Calculated properties

Crystal & Case & Functional & Remark & Result \\
\hline
reaction Rh(CH2CHCHCH2)(Cp)* + H* → Rh(CH2CHCHCH2)* + CpH* on Rh(211) & - & harmonic transition-state theory on RPBE//rev-vdW-DF2 & the path may rise further; only an estimate, as no saddle converged & log10 of the forward rate constant in site⁻¹ s⁻¹ at 200 °C and unit coverages -4.6; log10 of the forward rate constant in site⁻¹ s⁻¹ at 300 °C and unit coverages -1.5; log10 of the forward rate constant in site⁻¹ s⁻¹ at 400 °C and unit coverages 0.7; log10 of the backward rate constant in site⁻¹ s⁻¹ at 300 °C and unit coverages -11.9 \\
H atom transfer from adsorbed CH$_{2}$OH to the Si-terminated (112) surface of tetragonal WSi$_{2}$, leaving CHOH* & - & harmonic transition-state theory on optB88-vdW//rev-vdW-DF2 & the same calculation in rev-vdW-DF2 missed its lab check on barriers & log10(k$_{1}$/s⁻¹), forward step, T = 200 °C -3.1; log10(k$_{1}$/s⁻¹), forward step, T = 300 °C -0.4; log10(k$_{1}$/s⁻¹), forward step, T = 400 °C 1.6 \\
reaction Ru(C2H5)Cp(CO)2* → Ru(C2H5)Cp(CO)* + CO* on Ru(10-15) & - & harmonic transition-state theory on optB88-vdW//rev-vdW-DF2 & the same calculation in rev-vdW-DF2 missed its lab check on barriers & log10(k$_{1}$/s⁻¹), forward step, T = 200 °C 10.2; log10(k$_{1}$/s⁻¹), forward step, T = 300 °C 10.7; log10(k$_{1}$/s⁻¹), forward step, T = 400 °C 11.0; log10 of the backward rate constant in site⁻¹ s⁻¹ at 300 °C and unit coverages -4.6; reactive sticking coefficient at 300 °C (log10) 0.0 \\
the reaction IrCl(CO)3* + SiH3* → Ir(CO)3* + SiH3Cl* on Si-terminated IrSi(011) (axes b < a < c) & - & harmonic transition-state theory on r²SCAN+rVV10//rev-vdW-DF2 & the same calculation in rev-vdW-DF2 missed its lab check on barriers; only an estimate, as no saddle converged; further bonds break past the saddle & log10 of the forward rate constant in site⁻¹ s⁻¹ at 200 °C and unit coverages 1.4; log10 of the forward rate constant in site⁻¹ s⁻¹ at 300 °C and unit coverages 3.3; log10 of the forward rate constant in site⁻¹ s⁻¹ at 400 °C and unit coverages 4.7; log10 of the backward rate constant in site⁻¹ s⁻¹ at 300 °C and unit coverages 11.0 \\
surface dissociation step PF$_{3}$* + * → PF$_{2}$* + F* on Al/Ni-terminated NiAl(110) & - & harmonic transition-state theory on rev-vdW-DF2 & this method missed its lab check on barriers & log10(k$_{1}$/s⁻¹), forward step, T = 200 °C 6.3; log10(k$_{1}$/s⁻¹), forward step, T = 300 °C 7.6; log10(k$_{1}$/s⁻¹), forward step, T = 400 °C 8.4; log10 of the backward rate constant in site⁻¹ s⁻¹ at 300 °C and unit coverages 5.6; reactive sticking coefficient at 300 °C (log10) -0.6 \\
cyclo[CCCHCHCH](ads) → CHCHCHCC(ads) on the Si-terminated (10$\bar{1}$2) surface of NbSi$_{2}$ & - & harmonic transition-state theory on optB88-vdW//rev-vdW-DF2 & the same calculation in rev-vdW-DF2 missed its lab check on barriers; the surface itself rearranges & log10(k$_{1}$/s⁻¹), forward step, T = 200 °C -3.9; log10(k$_{1}$/s⁻¹), forward step, T = 300 °C -0.8; log10(k$_{1}$/s⁻¹), forward step, T = 400 °C 1.4 \\
surface dissociation step CH$_{2}$NH* + * → CHNH* + H* on Al/Rh-terminated RhAl(110) & - & harmonic transition-state theory on optB88-vdW//rev-vdW-DF2 & the same calculation in rev-vdW-DF2 missed its lab check on barriers & log10(k$_{1}$/s⁻¹), forward step, T = 200 °C 9.7; log10(k$_{1}$/s⁻¹), forward step, T = 300 °C 10.3; log10(k$_{1}$/s⁻¹), forward step, T = 400 °C 10.7; log10 of the backward rate constant in site⁻¹ s⁻¹ at 300 °C and unit coverages 7.5; reactive sticking coefficient at 300 °C (log10) 0.0 \\
reaction of adsorbed N,N'-dimethylacetamidinate with adsorbed H$_{2}$O to give adsorbed N,N'-dimethylacetamidine and adsorbed OH on Ir(111) & HMe-amd: N,N'-dimethylacetamidine, Me-amd: N,N'-dimethylacetamidinate & harmonic transition-state theory on RPBE//rev-vdW-DF2 & - & log10 of the forward rate constant in site⁻¹ s⁻¹ at 200 °C and unit coverages 1.4; log10 of the forward rate constant in site⁻¹ s⁻¹ at 300 °C and unit coverages 2.9; log10 of the forward rate constant in site⁻¹ s⁻¹ at 400 °C and unit coverages 4.0 \\
the reaction Mo((CH3)3CN)(N(CH3)2)* → Mo(N(CH3)2)* + (CH3)3CN* on Si-terminated tetragonal MoSi2(112) & - & harmonic transition-state theory on r²SCAN+rVV10//rev-vdW-DF2 & the same calculation in rev-vdW-DF2 missed its lab check on barriers; an earlier saddle may be higher; the saddle is mainly another motion than the bond's breaking & log10(k$_{1}$/s⁻¹), forward step, T = 200 °C -2.8; log10(k$_{1}$/s⁻¹), forward step, T = 300 °C -0.2; log10(k$_{1}$/s⁻¹), forward step, T = 400 °C 1.7; log10 of the backward rate constant in site⁻¹ s⁻¹ at 300 °C and unit coverages 1.4 \\
the reaction MoH2Cp2* → MoH2(Cp)* + (Cp)* on Mo(110) precovered with 6.8 O per nm² & 1.75 nm² cell & harmonic transition-state theory on RPBE//rev-vdW-DF2 & may be too fast, as any rise to the separated fragments isn't counted & log10(k$_{1}$/s⁻¹), forward step, T = 200 °C 10.7; log10(k$_{1}$/s⁻¹), forward step, T = 300 °C 11.0; log10(k$_{1}$/s⁻¹), forward step, T = 400 °C 11.3; decadic logarithm of the reactive sticking coefficient at 300 °C in the absence of blocking by the layer -0.8 \\
reaction CH$_{3}$NCH$_{2}$O* + O* → CH$_{3}$NCHO* + OH* on the Cu(111) surface & - & harmonic transition-state theory on r²SCAN+rVV10//rev-vdW-DF2 & the same calculation in rev-vdW-DF2 missed its lab check on barriers & log10 of the forward rate constant in site⁻¹ s⁻¹ at 200 °C and unit coverages 5.2; log10 of the forward rate constant in site⁻¹ s⁻¹ at 300 °C and unit coverages 6.7; log10 of the forward rate constant in site⁻¹ s⁻¹ at 400 °C and unit coverages 7.7; log10 of the backward rate constant in site⁻¹ s⁻¹ at 300 °C and unit coverages -5.8 \\
formation of NH$_{2}$* and C* from CNH$_{2}$* on the Mo/N-terminated (001) facet of β-phase Mo$_{2}$N & - & harmonic transition-state theory on optB88-vdW//rev-vdW-DF2 & the same calculation in rev-vdW-DF2 missed its lab check on barriers & log10(k$_{1}$/s⁻¹), forward step, T = 200 °C 8.0; log10(k$_{1}$/s⁻¹), forward step, T = 300 °C 8.9; log10(k$_{1}$/s⁻¹), forward step, T = 400 °C 9.6; log10 of the backward rate constant in site⁻¹ s⁻¹ at 300 °C and unit coverages 0.3 \\
surface dissociation step CH$_{3}$Br* + * → CH$_{3}$* + Br* on N/Ti-terminated TiN(100) & - & harmonic transition-state theory on optB88-vdW//rev-vdW-DF2 & the same calculation in rev-vdW-DF2 missed its lab check on barriers & log10(k$_{1}$/s⁻¹), forward step, T = 200 °C 11.1; log10(k$_{1}$/s⁻¹), forward step, T = 300 °C 11.5; log10(k$_{1}$/s⁻¹), forward step, T = 400 °C 11.8; log10 of the backward rate constant in site⁻¹ s⁻¹ at 300 °C and unit coverages -2.9; reactive sticking coefficient at 300 °C (log10) 0.0 \\
Ta(NH$_{3}$)Cl$_{3}$_ads → Ta(HCl)(NH$_{2}$)Cl$_{2}$_ads on TaN(10$\bar{1}$1) (ε phase, N surface termination) & - & harmonic transition-state theory on RPBE//rev-vdW-DF2 & - & log10(k$_{1}$/s⁻¹), forward step, T = 200 °C -9.5; log10(k$_{1}$/s⁻¹), forward step, T = 300 °C -5.8; log10(k$_{1}$/s⁻¹), forward step, T = 400 °C -3.1; log10(k_−1/s⁻¹), reverse step, T = 300 °C 4.9 \\
reaction Rh(CH$_{2}$CHCH$_{2}$)$_{2}$(a) → Rh(CH$_{2}$CHCH$_{2}$)(CH$_{2}$CCH$_{2}$)(a) + H(a) on RhSi(011) in the MnP structure with Si termination (axes b < a < c) & - & harmonic transition-state theory on rev-vdW-DF2 & this method missed its lab check on barriers; the barrier may be too low, as DFT didn't follow the whole path & log10(k$_{1}$/s⁻¹), forward step, T = 200 °C 3.1; log10(k$_{1}$/s⁻¹), forward step, T = 300 °C 4.9; log10(k$_{1}$/s⁻¹), forward step, T = 400 °C 6.2; log10 of the backward rate constant in site⁻¹ s⁻¹ at 300 °C and unit coverages 3.0 \\
SiH$_{2}$I$_{2}$* → SiHI$_{2}$* + H* on Si-terminated HfSi(210) (b < c < a) & - & harmonic transition-state theory on rev-vdW-DF2 & this method missed its lab check on barriers; it probably has a faster way to split & log10(k$_{1}$/s⁻¹), forward step, T = 200 °C 11.5; log10(k$_{1}$/s⁻¹), forward step, T = 300 °C 11.8; log10(k$_{1}$/s⁻¹), forward step, T = 400 °C 12.0; reactive sticking coefficient at 300 °C (log10) 0.0 \\
reaction Al(CH3CH(CH2)CH3)Cl* → Al(CH3CH(CH2)CH3)* + Cl* on Al-terminated θ-CuAl2(001) & - & harmonic transition-state theory on r²SCAN+rVV10//rev-vdW-DF2 & the same calculation in rev-vdW-DF2 missed its lab check on barriers & log10(k$_{1}$/s⁻¹), forward step, T = 200 °C 8.4; log10(k$_{1}$/s⁻¹), forward step, T = 300 °C 9.2; log10(k$_{1}$/s⁻¹), forward step, T = 400 °C 9.8; log10 of the backward rate constant in site⁻¹ s⁻¹ at 300 °C and unit coverages 10.6 \\
the reaction Ti(CH3CH(CH2)CH3)F3* + H* → TiF3* + CH3CH(CH3)CH3* on Al-terminated Al3Ti(110) & - & harmonic transition-state theory on optB88-vdW//rev-vdW-DF2 & the same calculation in rev-vdW-DF2 missed its lab check on barriers & log10 of the forward rate constant in site⁻¹ s⁻¹ at 200 °C and unit coverages 5.4; log10 of the forward rate constant in site⁻¹ s⁻¹ at 300 °C and unit coverages 6.8; log10 of the forward rate constant in site⁻¹ s⁻¹ at 400 °C and unit coverages 7.8; log10 of the backward rate constant in site⁻¹ s⁻¹ at 300 °C and unit coverages 5.9 \\
the reaction CH3N* → CH2N* + H* on Si-terminated C54-TiSi2(111) & - & harmonic transition-state theory on RPBE//rev-vdW-DF2 & - & log10(k$_{1}$/s⁻¹), forward step, T = 200 °C 0.5; log10(k$_{1}$/s⁻¹), forward step, T = 300 °C 2.6; log10(k$_{1}$/s⁻¹), forward step, T = 400 °C 4.1; log10 of the backward rate constant in site⁻¹ s⁻¹ at 300 °C and unit coverages 8.7 \\
elementary step AlH$_{3}$* + ScI$_{3}$* → AlH$_{3}$I* + ScI$_{2}$* on Al/Sc-terminated Al$_{3}$Sc(111) & - & harmonic transition-state theory on r²SCAN+rVV10//rev-vdW-DF2 & the same calculation in rev-vdW-DF2 missed its lab check on barriers; the barrier may be too low, as DFT didn't follow the whole path & log10 of the forward rate constant in site⁻¹ s⁻¹ at 200 °C and unit coverages -3.7; log10 of the forward rate constant in site⁻¹ s⁻¹ at 300 °C and unit coverages -1.0; log10 of the forward rate constant in site⁻¹ s⁻¹ at 400 °C and unit coverages 1.0 \\
cyclo[CH(SiI$_{2}$)CHCHCHCH](a) → cyclo[CH(SiI)CHCHCHCH](a) + I(a) step on a TaSi$_{2}$(10$\bar{1}$2) slab with Si termination & - & harmonic transition-state theory on RPBE//rev-vdW-DF2 & the surface itself rearranges & log10(k$_{1}$/s⁻¹), forward step, T = 200 °C 10.0; log10(k$_{1}$/s⁻¹), forward step, T = 300 °C 10.5; log10(k$_{1}$/s⁻¹), forward step, T = 400 °C 10.8; log10 of the backward rate constant in site⁻¹ s⁻¹ at 300 °C and unit coverages 7.1 \\
CH$_{3}$C(C)NC(ads) → CH$_{3}$CC(ads) + CN(ads) on mixed-terminated (Al/Co) CoAl(110) & - & harmonic transition-state theory on r²SCAN+rVV10//rev-vdW-DF2 & the same calculation in rev-vdW-DF2 missed its lab check on barriers; the energy of spin polarization is rev-vdW-DF2's; the program warned about an electronic state; the slab's lower magnetic state isn't used & log10(k$_{1}$/s⁻¹), forward step, T = 200 °C 6.5; log10(k$_{1}$/s⁻¹), forward step, T = 300 °C 7.6; log10(k$_{1}$/s⁻¹), forward step, T = 400 °C 8.4 \\
Co(CH$_{3}$C(O)CHC(CH$_{2}$)O)(acac)* dissociation into Co(acac)* and CH$_{3}$C(O)CHC(CH$_{2}$)O* on Co/Si-terminated CoSi(100) & acac: acetylacetonate & harmonic transition-state theory on optB88-vdW//rev-vdW-DF2 & the same calculation in rev-vdW-DF2 missed its lab check on barriers; DFT didn't follow the whole path & log10(k$_{1}$/s⁻¹), forward step, T = 200 °C 3.0; log10(k$_{1}$/s⁻¹), forward step, T = 300 °C 4.9; log10(k$_{1}$/s⁻¹), forward step, T = 400 °C 6.2; log10 of the backward rate constant in site⁻¹ s⁻¹ at 300 °C and unit coverages -1.9 \\
bond scission of adsorbed CHCHCHCCH that gives CHCHCH* and CHC* on the Si-terminated (111) surface of NiSi$_{2}$ & - & harmonic transition-state theory on rev-vdW-DF2 & this method missed its lab check on barriers & log10(k$_{1}$/s⁻¹), forward step, T = 200 °C 0.6; log10(k$_{1}$/s⁻¹), forward step, T = 300 °C 2.9; log10(k$_{1}$/s⁻¹), forward step, T = 400 °C 4.5; log10 of the backward rate constant in site⁻¹ s⁻¹ at 300 °C and unit coverages 8.4 \\
Ti(C5H5)Cl3(ad) + AlCl3(ad) → Ti(C5H5)Cl2(ad) + AlCl4(ad) on γ-TiAl(110) (Al-terminated) & - & harmonic transition-state theory on rev-vdW-DF2 & this method missed its lab check on barriers; DFT didn't follow the whole path; further bonds break past the saddle & log10 of the forward rate constant in site⁻¹ s⁻¹ at 200 °C and unit coverages 8.9; log10 of the forward rate constant in site⁻¹ s⁻¹ at 300 °C and unit coverages 9.3; log10 of the forward rate constant in site⁻¹ s⁻¹ at 400 °C and unit coverages 9.5; log10 of the backward rate constant in site⁻¹ s⁻¹ at 300 °C and unit coverages 5.5 \\
reaction AlH2(Cp)* → AlH(Cp)* + H* on Al-terminated Al3Ta(110) & - & harmonic transition-state theory on rev-vdW-DF2 & this method missed its lab check on barriers & log10(k$_{1}$/s⁻¹), forward step, T = 200 °C 5.9; log10(k$_{1}$/s⁻¹), forward step, T = 300 °C 7.3; log10(k$_{1}$/s⁻¹), forward step, T = 400 °C 8.4; reactive sticking coefficient at 300 °C (log10) 0.0 \\
C$_{2}$H$_{6}$* → C$_{2}$H$_{5}$* + H* on the Al-terminated RuAl(100) surface & - & harmonic transition-state theory on r²SCAN+rVV10//rev-vdW-DF2 & the same calculation in rev-vdW-DF2 missed its lab check on barriers & log10(k$_{1}$/s⁻¹), forward step, T = 200 °C -2.8; log10(k$_{1}$/s⁻¹), forward step, T = 300 °C -0.4; log10(k$_{1}$/s⁻¹), forward step, T = 400 °C 1.2; log10 of the backward rate constant in site⁻¹ s⁻¹ at 300 °C and unit coverages 2.7; reactive sticking coefficient at 300 °C (log10) -12.4 \\
the reaction SiHN(CH3)2* → N(CH3)2* + SiH* on Si-terminated CoSi2(111) & - & harmonic transition-state theory on rev-vdW-DF2 & this method missed its lab check on barriers & log10(k$_{1}$/s⁻¹), forward step, T = 200 °C 8.5; log10(k$_{1}$/s⁻¹), forward step, T = 300 °C 9.3; log10(k$_{1}$/s⁻¹), forward step, T = 400 °C 9.9; log10 of the backward rate constant in site⁻¹ s⁻¹ at 300 °C and unit coverages 9.8 \\
SiH$_{4}$* → SiH$_{3}$* + H* on Si-terminated TiSi(210) (b < c < a) & - & harmonic transition-state theory on RPBE//rev-vdW-DF2 & - & log10(k$_{1}$/s⁻¹), forward step, T = 200 °C 10.9; log10(k$_{1}$/s⁻¹), forward step, T = 300 °C 11.4; log10(k$_{1}$/s⁻¹), forward step, T = 400 °C 11.7; log10 of the backward rate constant in site⁻¹ s⁻¹ at 300 °C and unit coverages 11.3; reactive sticking coefficient at 300 °C (log10) -1.1 \\
dissociation of adsorbed CH$_{2}$CH(O)CH$_{2}$NC into adsorbed CH$_{2}$CHCH$_{2}$NC and an adsorbed O atom on Ni-terminated δ-Ni$_{2}$Si(100) (axes b < a < c) & - & harmonic transition-state theory on RPBE//rev-vdW-DF2 & - & log10(k$_{1}$/s⁻¹), forward step, T = 200 °C 7.8; log10(k$_{1}$/s⁻¹), forward step, T = 300 °C 8.8; log10(k$_{1}$/s⁻¹), forward step, T = 400 °C 9.5; log10 of the backward rate constant in site⁻¹ s⁻¹ at 300 °C and unit coverages 1.3 \\
formation of Si(CH$_{3}$)(OC(CH$_{3}$)(CHC(CH$_{3}$)(O)))* and CH$_{3}$* from Si(CH$_{3}$)$_{2}$(OC(CH$_{3}$)(CHC(CH$_{3}$)(O)))* on the Ni(111) slab & - & harmonic transition-state theory on RPBE//rev-vdW-DF2 & - & log10(k$_{1}$/s⁻¹), forward step, T = 200 °C 5.8; log10(k$_{1}$/s⁻¹), forward step, T = 300 °C 7.0; log10(k$_{1}$/s⁻¹), forward step, T = 400 °C 7.8; log10 of the backward rate constant in site⁻¹ s⁻¹ at 300 °C and unit coverages 7.0 \\